First-principles data

| compound | symmetry | system | functional | remark | result |
|---|---|---|---|---|---|
| In2PAs | Pmn21 | - | r2SCAN meta-GGA | - | elastic Debye temperature θ_D 271.7 K |
| In₄As₃Sb | Cm, no. 8 | neutral Sb-on-As antisite defect (site 2 of 4), 32 atoms per supercell, pure elements as reference | DFT-LDA | doubtful: it includes the strain energy of another functional's geometry | defect formation enthalpy ΔH_f 0.18 eV |
| TiHf₃SSe₇ | Cm, no. 8 | - | PBE+D3(BJ) | - | cell parameter a 11.99 Å; b 7.295 Å; cell length c 8.705 Å; density 7.025 g/cm^3; mean nearest-neighbor separation 2.563 Å; ∠(a, c) of the conventional cell 133.5 deg |
| ZnBe₃STeSe₂ (010) surface | Cm, no. 8 | 7.6-Å-thick slab | r²SCAN+D4 | - | ionization potential 6.36 eV |